Simulation summary

[PBE+D3(BJ)] In4Se3S in P3m1: hole effective mass (harmonic mean over directions) = 0.142 mₑ, Hill-averaged shear modulus G_H = 15.27 GPa, Young's modulus (Voigt–Reuss–Hill average) = 38.66 GPa, C11 = 65.20 GPa, C12 = 22.78 GPa
[MACE-MPA-0 (machine-learned potential)] Ru2Nb3Ta3C4 in P-3m1: V/N = 13 A^3/atom
[DFT (PBE)] Zn2CdNi in P4/mmm (remark: without LO-TO splitting): ω_max(Γ) = 200 1/cm
[DFT (PBEsol)] NbLiO2 in P63/mmc: frequency of the lowest Γ-point optical mode (negative values denote imaginary frequencies) = 70.54 1/cm
[DFT (PBEsol)] PdCoPt in Imm2: magnetic moment = 0.9 μB per atom
[DFT (PBE)] Ni3CoSi8 in P4/mmm: a-axis length = 3.834 angstrom, cell parameter along the c axis = 10.78 angstrom, density = 4.818 g/cm^3, mean nearest-neighbour distance = 2.329 angstrom
[PET-OMat-S (machine-learned potential)] L12 Au3Pd in Pm-3m: V/N = 17 A^3/atom
[DFT (PBEsol)] LiNbO3-type SnMgO3, uniaxial [0001] strain of -3%, laterally clamped: calculated lowest direct band-gap energy E_dir = 2.671 eV
[PBE+D3(BJ)] GeSnS2Se2, ultrathin sheet: calculated band gap = 0.3 eV
[rev-vdW-DF2] SnGeTe2, ultrathin sheet: conduction band minimum below the vacuum level = 4.0 eV
[DFT (PBE)] Sr2FeOsO6 in P4/mmm, P4/mmm order with 67% unlike pairs (remark: doubtful): magnetic moment = 0.5 μB per atom
[DFT (r2SCAN)] AlGaCu2O4 in P-3m1: V/N = 11 A^3/atom